Computed values

## (001)-oriented orthorhombic NiSiV surface [Pnma]
r2SCAN results
surface energy per unit area: 2.55 J/m^2

## YHfN2 [R-3m]
r2SCAN+rVV10 results
net spin moment: 0.00 μB/atom